According to HSE03, the (110) surface of Hf5Zn (space group P4/mmm) (8.9 Å film) has a workfunction of 4.0 eV.
According to PBEsol+SOC, the Fe<sub>2</sub>Ge<sub>2</sub>Yb (100) surface (space group I4/mmm) (3.9 Å thin film) has a workfunction of 4.2 eV.
According to GGA-PBEsol, the HfNiRhSn (110) surface (space group F-43m) (6.7 Å thin film) has a workfunction of 4.1 eV.
At the r²SCAN level, the Al<sub>4</sub>TaTi (010) surface (space group Cmcm) (6.1 Å thin film) shows a workfunction of 4.2 eV.
According to HISS, a (010) slab of diniobium carbide (Nb<sub>2</sub>C) (thickness ≈ 8 Å) (remark: doubtful: this k-mesh is coarse for a metal) has a workfunction of 3.2 eV.
At the LDA level, the NiPtW (110) surface (space group I4mm) (9.6 Å thin film) shows a workfunction of 5.2 eV.
According to mBEEF, the CrNNb (110) surface (space group P4/nmm) (10.6 Å thin film) has a workfunction of 3.8 eV.
At the r²SCAN level, a (111) slab of Mn<sub>3</sub>Sb (thickness ~9 Å, Ni replacing the outermost Mn atoms) (remark: doubtful) shows a workfunction of 4.4 eV.